Simulation summary

* gas-phase dissociative ionization e⁻ + Nb(SiMe3)F4 → NbF4⁺ + SiMe3 + 2 e⁻: r2SCAN-D4//ωB97X-D3(BJ) (remark: not checked against measurements) 0 K thermochemical limit for the reaction 10.00 eV
* o-Hf₀.₅Zr₀.₅O₂ (Pca2₁, polar), (101) film at +1% biaxial strain, one quasi-random Hf16Zr16O64 cell, lowest unconstrained path found for polarization reversal in 32 formula units: r2SCAN+rVV10 V‡ per cation site 33.68 Å³, computed electronic band gap (at the transition state) 4.81 eV
* wurtzite GaN in P6₃mc, hexagonal, Rh interstitial, charge +2, spin 1/2, about Cs symmetry, nucleus: Ga with 4 N at 1.82 to 2.11 Å and 1 Rh at 2.30 Å, 2.3 Å from the atom with the most spin, mean of 2 alike: hybrid DFT (HSE06) (remark: the isotropic part lacks core polarization) ⁶⁹Ga isotropic hyperfine coupling -44.4 MHz, axial hyperfine coupling constant b of ⁶⁹Ga (with A∥ = a + 2b) 2.63 MHz
* amorphous multicomponent oxide with In, Ga and Zn cations in a mole ratio of 3:1:2, In atom (bonded to 5 O; to 6 O without the defect; 2.28 Å from the defect) at an O vacancy (charge +2; the missing O was bonded to 2 In and 1 Zn; nearest metals Zn at 2.2 Å, In at 2.3 Å, In at 2.4 Å, Zn at 2.7 Å and In at 3.0 Å): DFT (r2SCAN) (remark: not checked against measurements; a learned potential made the glass; includes a lasting rearrangement of the glass; without the cell's charged background, about 0.2 eV higher per unit of positive charge; with the core hole its sign may differ) initial-state In 1s binding energy relative to the average for indium in the defect-free film 0.11 eV, initial-state In 1s core-level shift (CLS) from the same atom's binding energy in the pristine structure 0.36 eV
* gas-phase reaction HfCpCl3 + Si(NH2)(OSiH3)3 → Hf(NHSi(OSiH3)3)CpCl2 + HCl, second reactant: a molecular model of an amino group on oxide; surface modeled: silicon oxynitride: ωB97X-D3(BJ) (remark: another of the model's groups binds in the highest saddle, which may lie too low) ΔS‡(298 K, 1 bar) relative to separated reactants on the singlet surface -260.3 J/(mol K), vibrational zero-point component of Δ‡H on the singlet PES referenced to the separated reactants 0.0 kJ/mol
* amorphous In-Ga mixed oxide with a molar In-to-Ga ratio of 1:1, Ga atom (neighbours O at 1.85, 1.85 and 1.92 Å; H at 1.54 Å; nearest metal In at 3.04 Å; 1.54 Å from the defect) at interstitial H (charge -1; as H on metal; nearest metals Ga at 1.5 Å, Ga at 2.6 Å, Ga at 2.9 Å, In at 2.9 Å and Ga at 3.0 Å): DFT (r2SCAN) (remark: such values missed their lab check; a learned potential made the glass; usually not the lowest form at this charge; includes a lasting rearrangement of the glass) ⁷¹Ga NMR quadrupolar coupling parameter C_Q -24.0 MHz, asymmetry parameter η of the electric field gradient tensor 0.29
* Sr,Nb-codoped polar orthorhombic HfO₂ (Pca2₁) with 6.25% Sr and 12.5% Nb on the cation sites, stress-free, one quasi-random Hf26Nb4Sr2O64 cell: r2SCAN+rVV10 average Bader charge of Nb 2.87 e, average Bader charge of Hf 2.73 e, average Bader charge of Sr 1.59 e, average Bader charge of O -1.34 e
* amorphous Ga2O3, O atom (bonded to 3 Ga; 2.73 Å from the defect) at interstitial H (charge +1; as a hydroxyl; nearest metals Ga at 2.4 Å, Ga at 2.4 Å, Ga at 2.5 Å, Ga at 2.5 Å and Ga at 2.6 Å): LAK on r2SCAN geometries (remark: such values missed their lab check; a learned potential made the glass) oxygen-17 quadrupolar coupling C_Q 5.02 MHz
* MgO in Fm-3m, Li on Mg's site next to Na on Mg's site, charge -1, spin 1/2, about Cs symmetry, nucleus: Na with 6 O at 2.20 to 2.26 Å, part of the defect, 2.26 Å from the atom with the most spin: hybrid DFT (HSE06) (remark: HSE06, which gave the structure, may spread the hole too far; the isotropic part lacks core polarization) principal ²³Na hyperfine coupling constant (smallest in magnitude) -2.47 MHz, intermediate-magnitude principal value of the ²³Na hyperfine tensor -9.97 MHz, ²³Na HFC principal value A_i (largest in magnitude) -10.1 MHz
* gas-phase protolysis MoCp2Cl2 + HCOOH → Mo(HCOO)Cp2Cl + HCl: PBE0-D3(BJ)//ωB97X-D3(BJ) (remark: the same calculation in ωB97M-V missed its lab check on transition metals' reaction enthalpies) 298 K reaction enthalpy 29.0 kJ/mol
* bare zinc-blende ZnS(110), intact adsorbed HfCl4, coverage 0.82 per nm²: r2SCAN on r2SCAN+rVV10 geometries E_vac(with adsorbate) − E_vac(without adsorbate) 0.52 eV
* nitrogen diffusion from below toward the Nb(110) surface, 1.6 N atoms/nm², from its most stable site up to 2.15 Å deep to that on the surface: r2SCAN+rVV10 + harmonic transition-state theory on rescaled rev-vdW-DF2 geometries and vibrations (remark: the same calculation in rev-vdW-DF2 missed its lab check) log₁₀(k/s⁻¹) at 200 °C 3.9, log₁₀(k/s⁻¹) at 300 °C 5.5, log₁₀(k/s⁻¹) at 400 °C 6.6